{"compound": "amorphous-phase In2O3", "system": "reaction In-O + HBr → In-Br + H-O of one molecule with one In-O bond, molecule-free reference at a typical 2.19 Å bond, attacked In 6-fold coordinated by O, leaving O bound to 4 In at 97°, 98° and 99° to the bond", "method": "r2SCAN+rVV10", "remark": "a learned potential made the glass", "net atomic charge on the attacked In (Bader) [e]": 1.93, "Bader charge of the leaving oxygen [e]": -1.27}